First-principles data

According to RPBE//r2SCAN+rVV10, the etch step (*O)SiF3 + HF(g) → *OH + SiF4(g) (HF breaking the last Si-O back bond, with a neighbouring group of the surface as the proton's relay; once the site has reacted with 2 HF) on low quartz SiO2(10-10) with 7.6 vicinal silanols per square nanometre (in-plane cell area of 1.31 nm²) (remark: r2SCAN+rVV10 missed its lab check on barriers; a higher saddle may lie on the way; other bonds change too; the saddle covers only a later part of the step) has an activation barrier (from the adsorbed state) of 1.02 eV and a transition-state energy (relative to the separated reactants) of 0.86 eV. At the HSE06 on r2SCAN geometries level, an O atom (bonded to 3 Ga; 2.74 Å from the defect) at an O vacancy (charge +2; the missing O was bonded to 4 Ga; nearest metals Ga at 2.1 Å, Ga at 2.2 Å, Ga at 2.3 Å, Ga at 2.5 Å and Ga at 3.4 Å) in a-Ga2O3 (remark: such values missed their lab check; a learned potential made the glass) shows a quadrupole coupling C_Q of ¹⁷O of 5.78 MHz. According to HSE06 on r2SCAN geometries, a Zn atom (bonded to 4 O; 3.65 Å from the defect) at an O vacancy (charge 0; the missing O was bonded to 1 In and 3 Zn; nearest metals Zn at 1.5 Å, Zn at 2.0 Å, Zn at 2.4 Å, In at 2.5 Å and Zn at 3.1 Å) in indium zinc oxide (amorphous, 1 In per 5 Zn) (remark: such values missed their lab check; a learned potential made the glass) has a quadrupole coupling C_Q of ⁶⁷Zn of -8.9 MHz. At the LAK on r2SCAN geometries level, an O atom (bonded to 3 In; to 3 In and 1 Ga without the defect; 2.92 Å from the defect) at interstitial H (charge -1; as H on metal; nearest metals In at 1.8 Å, Ga at 2.1 Å, In at 2.7 Å, In at 2.9 Å and In at 3.3 Å) in amorphous In-Ga oxide (In:Ga = 3:1) (remark: such values missed their lab check; a learned potential made the glass; usually not the lowest form at this charge) shows a quadrupole coupling C_Q of ¹⁷O of -2.92 MHz.